1. ZnCdSeTe (space group R3m), with the lattice vectors of MgZnSeTe: PBEsol lowest optical phonon at the zone centre (negative if imaginary) 34.61 cm⁻¹
2. disilver sulfide (space group Cmcm), (001)-plane biaxial strain: -1%: PBEsol lowest optical phonon at the zone centre (negative if imaginary) 28.69 cm⁻¹
3. ordered InP₀.₇₅As₀.₂₅ (space group Pmm2): r2SCAN lowest optical phonon at the zone centre (negative if imaginary) 55.76 cm⁻¹
4. B2 AlSc, (001)-plane biaxial strain: -1.2%: r2SCAN (remark: doubtful: differences from other cells or methods may come from unequal k-meshes, smearings or other settings) lowest optical phonon at the zone centre (negative if imaginary) 295.9 cm⁻¹
5. ordered Mg₀.₅Zn₀.₅O (space group R3m), (0001)-plane biaxial strain: -0.8%: PBE lowest optical phonon at the zone centre (negative if imaginary) 116.3 cm⁻¹, mean electronic relative permittivity 3.804
6. NaBr₂F (space group P4/mmm): LDA lowest optical phonon at the zone centre (negative if imaginary) 48.87 cm⁻¹
7. SnTiSi₂O₈ (space group Immm): MACE-MPA-0 (machine-learned potential) lowest optical phonon at the zone centre (negative if imaginary) 128.3 cm⁻¹
8. Sn₂Ni₃Sb₂ (space group C2/m): PBE lowest optical phonon at the zone centre (negative if imaginary) 84.70 cm⁻¹